Calculated properties

When Ba2NiF6 (P-3m1) is calculated with PET-OMat-S (machine-learned potential), the bulk elastic modulus is 70 GPa. We ran HSE06 on the point defect N_O in ZrTi2PdO (I4/mcm) (on 1 of 6 sublattice sites) and found that its substitution energy is 1.29 eV. We ran LDA on the point defect Mg_Ni in CaF2-type NiSi2 (on 1 of 16 sublattice sites) (remark: doubtful) and found that its density of states N(E) averaged over approximately E_F ± 0.4 eV is 0.328 states/eV per atom. We ran HISS on the (110) surface of Rb2PdF3Cl (Amm2) (7.1 Å film) and found that its CBM depth below vacuum is 1.77 eV.